Formula  Space group  Method  Remark  Result
SbO2H5Cl6  C2/c  r²SCAN+rVV10  -  hydrostatic pressure coefficient of the energy gap -78.7 meV/GPa; theoretical change in band gap per unit volumetric strain 1.04 eV; theoretical volume deformation potential of the minimum direct band gap 1.04 eV; bulk modulus (K) 13.2 GPa
ordered Ge₀.₅Si₀.₅  C2/m  r2SCAN  -  hydrostatic pressure coefficient of the energy gap 6.1 meV/GPa; theoretical change in band gap per unit volumetric strain -0.48 eV; theoretical volume deformation potential of the minimum direct band gap 0.10 eV; bulk modulus (K) 78.8 GPa
C14H20CaO2  Fdd2  r²SCAN+rVV10  -  hydrostatic pressure coefficient of the energy gap -59.7 meV/GPa; theoretical change in band gap per unit volumetric strain 0.70 eV; theoretical volume deformation potential of the minimum direct band gap 0.55 eV; bulk modulus (K) 11.7 GPa
SrCaZnSb2  Cmc21  r²SCAN+rVV10  -  hydrostatic pressure coefficient of the energy gap -77.2 meV/GPa; theoretical change in band gap per unit volumetric strain 3.10 eV; theoretical volume deformation potential of the minimum direct band gap 2.29 eV; bulk modulus (K) 40.1 GPa
SrY₂IrO₆  P2₁/c  r2SCAN  -  hydrostatic pressure coefficient of the energy gap -0.1 meV/GPa; theoretical change in band gap per unit volumetric strain 0.01 eV; theoretical volume deformation potential of the minimum direct band gap -0.27 eV; logarithmic volume derivative of the magnetic moment 0.13; bulk modulus (K) 113 GPa
CrSnF₅  Immm  r²SCAN+U  -  hydrostatic pressure coefficient of the energy gap -71.5 meV/GPa; theoretical change in band gap per unit volumetric strain 5.40 eV; theoretical volume deformation potential of the minimum direct band gap 5.95 eV; logarithmic volume derivative of the magnetic moment 0.03; bulk modulus (K) 75.5 GPa
MgIn₂Te₄  I4̄2m  r²SCAN+rVV10  -  hydrostatic pressure coefficient of the energy gap 27.9 meV/GPa; theoretical change in band gap per unit volumetric strain -0.80 eV; theoretical volume deformation potential of the minimum direct band gap -0.80 eV; bulk modulus (K) 28.7 GPa
LaHfSbO₆  P3̄1c  r2SCAN  -  hydrostatic pressure coefficient of the energy gap 34.9 meV/GPa; theoretical change in band gap per unit volumetric strain -4.60 eV; theoretical volume deformation potential of the minimum direct band gap -5.21 eV; bulk modulus (K) 132 GPa
NaHoSe₂  R3̄m  r²SCAN+rVV10  4f levels left out  hydrostatic pressure coefficient of the energy gap -53.8 meV/GPa; theoretical change in band gap per unit volumetric strain 2.39 eV; theoretical volume deformation potential of the minimum direct band gap 1.39 eV; bulk modulus (K) 44.4 GPa
Sr2CrHfO6  I4/m  r²SCAN+U  -  hydrostatic pressure coefficient of the energy gap 2.7 meV/GPa; theoretical change in band gap per unit volumetric strain -0.48 eV; theoretical volume deformation potential of the minimum direct band gap -0.48 eV; logarithmic volume derivative of the magnetic moment 0.45; bulk modulus (K) 177 GPa
ordered MgTe₀.₅Se₀.₅  R3m  r²SCAN+rVV10  -  hydrostatic pressure coefficient of the energy gap 59.4 meV/GPa; theoretical change in band gap per unit volumetric strain -2.58 eV; theoretical volume deformation potential of the minimum direct band gap -2.58 eV; bulk modulus (K) 43.5 GPa
Ba₂MgAl₂As₄  C2/m  r²SCAN+rVV10  -  hydrostatic pressure coefficient of the energy gap -32.7 meV/GPa; theoretical change in band gap per unit volumetric strain 1.62 eV; theoretical volume deformation potential of the minimum direct band gap 1.57 eV; bulk modulus (K) 49.5 GPa
Sr₂PrSbO₆  P2₁/c  r2SCAN  4f levels left out  hydrostatic pressure coefficient of the energy gap 39.2 meV/GPa; theoretical change in band gap per unit volumetric strain -5.26 eV; theoretical volume deformation potential of the minimum direct band gap -5.92 eV; bulk modulus (K) 134 GPa
BeSnAsP  I2₁2₁2₁  r2SCAN  -  hydrostatic pressure coefficient of the energy gap -22.7 meV/GPa; theoretical change in band gap per unit volumetric strain 1.67 eV; theoretical volume deformation potential of the minimum direct band gap 1.92 eV; bulk modulus (K) 73.4 GPa
Pr₃CCl₅  C2/c  r²SCAN+rVV10  4f levels left out  hydrostatic pressure coefficient of the energy gap -20.8 meV/GPa; theoretical change in band gap per unit volumetric strain 0.81 eV; theoretical volume deformation potential of the minimum direct band gap 0.46 eV; bulk modulus (K) 38.9 GPa
Y2OSe2  Pnma  r2SCAN  -  hydrostatic pressure coefficient of the energy gap -40.7 meV/GPa; theoretical change in band gap per unit volumetric strain 2.97 eV; theoretical volume deformation potential of the minimum direct band gap 2.97 eV; bulk modulus (K) 72.9 GPa
Yb(SeO₃)Cl  Pnma  r2SCAN  -  hydrostatic pressure coefficient of the energy gap 16.5 meV/GPa; theoretical change in band gap per unit volumetric strain -0.62 eV; theoretical volume deformation potential of the minimum direct band gap -0.63 eV; logarithmic volume derivative of the magnetic moment -0.02; bulk modulus (K) 37.5 GPa
ordered GeSe₀.₂₅S₀.₇₅  Pm  r²SCAN+rVV10  -  hydrostatic pressure coefficient of the energy gap 13.0 meV/GPa; theoretical change in band gap per unit volumetric strain -0.27 eV; theoretical volume deformation potential of the minimum direct band gap -0.12 eV; bulk modulus (K) 21.0 GPa
Fe2Al4Si5O18  Cccm  r²SCAN+U  -  hydrostatic pressure coefficient of the energy gap -2.3 meV/GPa; theoretical change in band gap per unit volumetric strain 0.32 eV; theoretical volume deformation potential of the minimum direct band gap 0.30 eV; logarithmic volume derivative of the magnetic moment -0.02; bulk modulus (K) 135 GPa
KTlCdGeTe₄  I222  r²SCAN+rVV10  -  hydrostatic pressure coefficient of the energy gap -57.6 meV/GPa; theoretical change in band gap per unit volumetric strain 1.41 eV; theoretical volume deformation potential of the minimum direct band gap 1.49 eV; bulk modulus (K) 24.5 GPa
C14H26CdN2O12  P-1  r²SCAN+rVV10  -  hydrostatic pressure coefficient of the energy gap -1.1 meV/GPa; theoretical change in band gap per unit volumetric strain 0.02 eV; bulk modulus (K) 14.4 GPa
KCa2(HPO4)(H2PO4)3·2H2O  P1  r2SCAN  -  hydrostatic pressure coefficient of the energy gap 151 meV/GPa; theoretical change in band gap per unit volumetric strain -6.64 eV; theoretical volume deformation potential of the minimum direct band gap -7.12 eV; bulk modulus (K) 43.8 GPa
Y₂CuP₂O  C2/m  r2SCAN  -  hydrostatic pressure coefficient of the energy gap -11.5 meV/GPa; theoretical change in band gap per unit volumetric strain 1.15 eV; theoretical volume deformation potential of the minimum direct band gap 0.96 eV; bulk modulus (K) 99.7 GPa
CaTa₂O₆  Pnma  r2SCAN  -  hydrostatic pressure coefficient of the energy gap 28.2 meV/GPa; theoretical change in band gap per unit volumetric strain -3.95 eV; theoretical volume deformation potential of the minimum direct band gap -3.86 eV; bulk modulus (K) 140 GPa